{"compound": "C14H9N2Cl", "space_group": "No. 4", "method": "r2SCAN+D4", "volume [Å^3/atom]": 10.2}
{"compound": "Sr3P6O6N8", "space_group": "No. 147", "method": "DFT-r2SCAN", "shear modulus of elasticity [GPa]": 57, "modulus of elasticity [GPa]": 143}
{"compound": "BaB4O7", "space_group": "Pnma", "method": "diffusion Monte Carlo on cohesion (with LDA's fixed nodes, against r2SCAN)", "DMC correction to E_coh [eV/atom]": -0.04}
{"compound": "Ta3Fe7NiPt", "space_group": "No. 156", "method": "DFT-r2SCAN", "shear modulus of elasticity [GPa]": 85, "modulus of elasticity [GPa]": 221}
{"compound": "KSbB2O6", "space_group": "No. 9", "method": "DFT-r2SCAN", "shear modulus of elasticity [GPa]": 34, "modulus of elasticity [GPa]": 87}
{"compound": "NiAs-type TiS", "method": "DFT (LDA)", "bulk modulus K [GPa]": 166}
{"compound": "Ir3Sn7", "space_group": "No. 229", "method": "PBEsol+DMFT at 600 K with a fixed double counting, paramagnetic", "energy gap from paramagnetic DMFT [eV]": 0.0, "DFT+DMFT mass enhancement factor": 1.03, "electronic specific heat coefficient γ per formula unit from dynamical mean-field theory [mJ/(mol K²)]": 4.4, "maximum instantaneous local moment along a single axis (DMFT) [μ_B]": 1.25, "largest long-lived local moment along one axis in paramagnetic DMFT [μ_B]": 0.00}
{"compound": "Fe3Al2Ge", "space_group": "P-3m1", "system": "double counting: fixed, bands: pbesol, kelvin: 600", "method": "PBEsol+DMFT at 600 K with a fixed double counting, paramagnetic", "energy gap from paramagnetic DMFT [eV]": 0.0, "DFT+DMFT mass enhancement factor": 1.59, "electronic specific heat coefficient γ per formula unit from dynamical mean-field theory [mJ/(mol K²)]": 27.4, "largest long-lived local moment along one axis in paramagnetic DMFT [μ_B]": 0.49, "maximum instantaneous local moment along a single axis (DMFT) [μ_B]": 1.74}
{"compound": "Fe2CuGe2", "space_group": "No. 51", "method": "DFT-r2SCAN", "crystal density [g/cm^3]": 7.88, "E_hull (compound itself excluded from the hull) [meV/atom]": 52, "cohesive energy [eV/atom]": 4.19, "DOS at EF [per eV per atom]": 0.28}
{"compound": "K2Sr3Br8", "space_group": "No. 12", "method": "r2SCAN+rVV10", "volume [Å^3/atom]": 39.7}
{"compound": "Sb2TeSe2", "space_group": "No. 160", "method": "r2SCAN+rVV10", "crystal density [g/cm^3]": 6.05, "E_hull (compound itself excluded from the hull) [meV/atom]": 9, "cohesive energy [eV/atom]": 2.93}
{"compound": "Ge2As2Te5", "space_group": "No. 164", "method": "optB86b-vdW", "volume [Å^3/atom]": 27.4}
{"compound": "ScCu4Hg", "space_group": "F-43m", "method": "DFT-r2SCAN", "net spin moment [Bohr magnetons per atom]": 0.00}
{"compound": "Tl3PmS3(001) surface", "space_group": "No. 11", "method": "r2SCAN+rVV10", "surface energy [J m-2]": 0.17}
{"compound": "CaMgTe2", "space_group": "No. 166", "method": "DFT-HSE06", "calculated band-gap energy [eV]": 2.37}
{"compound": "KBa4B3N6", "space_group": "No. 229", "method": "DFT-r2SCAN", "crystal density [g/cm^3]": 4.49, "E_hull (compound itself excluded from the hull) [meV/atom]": -20, "cohesive energy [eV/atom]": 5.17}
{"compound": "CdAlSbTe", "space_group": "No. 160", "method": "DFT-r2SCAN", "crystal density [g/cm^3]": 4.88, "E_hull (compound itself excluded from the hull) [meV/atom]": 201, "cohesive energy [eV/atom]": 2.59, "DOS at EF [per eV per atom]": 0.14}
{"compound": "OsGe2(10-1) surface", "space_group": "No. 12", "method": "DFT-r2SCAN", "E_vac − EF [eV]": 4.68}
{"compound": "Ba3Sb2P", "space_group": "No. 189", "method": "DFT-HSE06", "calculated Eg (direct) [eV]": 1.27}
{"compound": "TiMo3N4", "space_group": "Pm-3m", "method": "DFT-r2SCAN", "formation energy from the elements [eV/atom]": -0.58}
{"compound": "Ca2MnF6", "space_group": "No. 164", "method": "r2SCAN+U", "volume [Å^3/atom]": 12.8}
{"compound": "BaZr(BO3)2", "space_group": "No. 167", "method": "DFT-HSE06", "net spin moment [Bohr magnetons per atom]": 0.00}
{"compound": "LiBF4", "space_group": "P3121", "method": "DFT-r2SCAN", "bulk modulus K [GPa]": 11}
{"compound": "Co8Ni", "space_group": "No. 139", "method": "r2SCAN+rVV10", "net spin moment [Bohr magnetons per atom]": 1.73}